DFT-LDA gives monoclinic calcium carbide-II a total energy with respect to the I4/mmm structure of -5.93 meV atom⁻¹.